Li2TaNbO6 (R3), neutral O vacancy (VO) (site 2 of 2), 40-atom cell by DFT-PBE => mean radial displacement of the defect's first coordination shell (positive outward) 0.061 Å, maximum atomic displacement in the host lattice 0.145 Å
AgCuGa2Se4 (I-4), neutral Ag vacancy (VAg), 32-atom cell by DFT-PBEsol => mean radial displacement of the defect's first coordination shell (positive outward) -0.222 Å, maximum atomic displacement in the host lattice 0.230 Å
YIn3N4 (Pm-3m), neutral In-on-Y antisite (InY), 32-atom cell by DFT (LDA) => mean radial displacement of the defect's first coordination shell (positive outward) -0.040 Å, maximum atomic displacement in the host lattice 0.040 Å
niobium carbide (NbC) (I4/mmm), neutral C vacancy (VC), under +1.6% of biaxial strain in the (001) plane, 32-atom cell by DFT-PBEsol => mean radial displacement of the defect's first coordination shell (positive outward) 0.129 Å, maximum atomic displacement in the host lattice 0.141 Å
Sc4SnO8 (C2/m), neutral O vacancy (VO) (next to 1 Sc and 2 Sn), 26-atom cell by DFT-PBEsol => mean radial displacement of the defect's first coordination shell (positive outward) -0.067 Å, maximum atomic displacement in the host lattice 0.291 Å
Bi2RuFeO6 (R3), neutral O vacancy (VO) (4-fold site), 30-atom cell by DFT-PBE (remark: not the ground state; doubtful) => mean radial displacement of the defect's first coordination shell (positive outward) -0.167 Å, maximum atomic displacement in the host lattice 0.365 Å
ordered In0.5Ga0.5S (Pmn2_1), neutral S vacancy (VS) (next to 3 In), 32-atom cell by DFT-PBEsol => mean radial displacement of the defect's first coordination shell (positive outward) -0.275 Å, maximum atomic displacement in the host lattice 0.440 Å
skutterudite LaOs4As12, neutral Os vacancy (VOs), 34-atom cell by DFT-r2SCAN => mean radial displacement of the defect's first coordination shell (positive outward) -0.013 Å, maximum atomic displacement in the host lattice 0.032 Å
NiMoP2 (P6_3/mmc), neutral P-on-Mo antisite (PMo), 32-atom cell by DFT-PBE => mean radial displacement of the defect's first coordination shell (positive outward) -0.042 Å, maximum atomic displacement in the host lattice 0.097 Å
GaAl5PAs5 (Pm), neutral As vacancy (VAs) (site 2 of 5), 24-atom cell by DFT-PBE => mean radial displacement of the defect's first coordination shell (positive outward) -0.171 Å, maximum atomic displacement in the host lattice 0.544 Å
NbTaMo2 (I4/mmm), neutral Mo-on-Ta antisite, under -3% of biaxial strain in the (001) plane, 32-atom cell by DFT-PBEsol => mean radial displacement of the defect's first coordination shell (positive outward) -0.023 Å, maximum atomic displacement in the host lattice 0.023 Å
SnGe2Sb2Te6 (Cm), neutral Te vacancy (site 6 of 6), 33-atom cell by rVV10 => mean radial displacement of the defect's first coordination shell (positive outward) 0.410 Å, maximum atomic displacement in the host lattice 0.412 Å